Computed values

1. InB4PAs4 (I-4): r²SCAN+rVV10 electron effective mass 0.34 m₀
2. Au2ZnSiSe4 (I-4): HLE16 electron effective mass 0.12 m₀
3. Ba3WO6 (C2/m): mTASK electron effective mass 1.01 m₀
4. Zn2Ge2P3Sb (C2): MS1 (remark: doubtful) electron effective mass 0.12 m₀
5. GaPSe4 (P-42c): PBEsol+D3(BJ) (remark: doubtful: it relaxed to a cell whose proportions differ from the given one's by over 8%) electron effective mass 0.52 m₀
6. Ba5Au2O8 (I4/mmm): r²SCAN electron effective mass 0.57 m₀
7. Sn5SSe3Te (R3m): HSE06 electron effective mass 0.18 m₀
8. MgZn3STe2Se (Pmm2): GLLB-SC electron effective mass 0.17 m₀
9. NaCa2AsO (P4/mmm): PBEsol electron effective mass 0.21 m₀
10. LiY2O3H (Immm): PBEsol+U electron effective mass 0.50 m₀
11. MnZnS2 (P-4m2): r²SCAN+rVV10 electron effective mass 0.27 m₀
12. Rb2SeCl4Br2 (I4/mmm): rMGGAC electron effective mass 0.57 m₀
13. CsRbPdH2 (R3m): r²SCAN electron effective mass 0.77 m₀
14. Mg2Si2As3P (C2): r²SCAN electron effective mass 0.35 m₀
15. Ba3Mg3Sb2AsH3 (R3): TM electron effective mass 0.27 m₀
16. Cs3RbPd2Te2Se2 (P1): PBEsol (remark: doubtful) electron effective mass 0.67 m₀
17. Cd5S3SeTe (R3m): r²SCAN+D3(BJ)-ATM (remark: doubtful: the gap is so narrow that the bands may be inverted) electron effective mass 0.11 m₀
18. CoNi3F4Br4 (Cm): rVV10 (remark: not the ground state; doubtful) electron effective mass 3.23 m₀
19. VInBiF6 (P3): r²SCAN electron effective mass 0.73 m₀
20. Cd6HgSe3Te4 (R3m): HISS electron effective mass 0.10 m₀
21. NaLiHgSiSe4 (I-4): rMS-RPBEl electron effective mass 0.20 m₀
22. MgScIrSi (F-43m): r²SCAN electron effective mass 0.33 m₀
23. CaPbSeO6 (P312): PBEsol electron effective mass 0.38 m₀
24. W2Mo2Te7Se (Pm): rVV10 electron effective mass 1.01 m₀